First-principles data

Nb2Mn (I4/mmm) by LAK → atomic volume 16.6 Å³/atom
Sn6PdSe2 (P-62m) by PET-OMat-S (machine-learned potential) → formation energy -0.13 eV/atom
Mo2GaC MAX phase (P63/mmc) by LDA → DOS within ~0.2 eV of E_F 0.574 states/eV per atom
CuSnO2 (Imma) by LDA (remark: not the ground state) → DOS within ~0.2 eV of E_F 0.593 states/eV per atom, highest spin magnetic moment among all atomic sites 0.000 Bohr magnetons
CuIn2S4 (I-4) by optB86b-vdW (remark: doubtful: it includes the strain energy of another functional's geometry) → formation energy -0.50 eV/atom
B2 CuTi by EAM (force field) (remark: without LO-TO splitting) → highest phonon wavenumber at q = 0 (without LO–TO splitting) 253 cm-1
VMnPt4Al2 (P4mm), +2.25% shear strain between [100] and [001] by PBEsol+DMFT → maximum PM-phase persistent d-shell moment 3.615 Bohr magnetons, max. d-shell μ_inst 3.755 Bohr magnetons
Cd2Al2Se3Te2 (P-3m1), -1.5% biaxial strain in the (0001) plane by PET-MAD-S 1.6+D3(BJ) (machine-learned potential) → energy relative to the unstrained structure 3.954 meV per atom, ⟨σ_∥⟩ (tension positive) -1.588 GPa